DFT results

- Ni(CH2CHCH2)Cp adsorbed on Ni/Si-terminated NiSi(111) precovered with 4.3 I per nm², lateral cell area: 1.16 nm²: RPBE//rev-vdW-DF2 (remark: the same calculation in rev-vdW-DF2 missed its lab check on clean surfaces) formation energy (against Ni(CH2CHCH2)Cp(g)) 0.77 eV